Computed values

Calculations on ordered Sn0.25Ge0.75S (space group Cm) with DFT-PBEsol yield a mean distance from the S site to its 6 nearest neighbours of 2.733 Å.